Simulation summary

orthorhombic ordered Ba0.5Sr0.5TiO3 [Amm2, orthorhombic] by GGA-PBE => maximum first-shell bond length around barium 2.950 Å
orthorhombic Zr2PbBaO6 [Pmm2, orthorhombic], -0.5% uniaxial strain parallel to [010] by GGA-PBEsol => maximum first-shell bond length around barium 3.131 Å, average Poisson strain 0.126 %
orthorhombic Ti3SrBa2O9 [Cmmm, orthorhombic], -2% (001) biaxial strain by r2SCAN meta-GGA => maximum first-shell bond length around barium 2.822 Å, εzz (z normal to the (001) plane) 1.462 %
monoclinic ordered Ba0.5Sr0.5Hf0.5Ti0.5O3 [Cm, monoclinic], +2% uniaxial strain parallel to [001] by r2SCAN meta-GGA => maximum first-shell bond length around barium 2.991 Å, average Poisson strain -0.505 %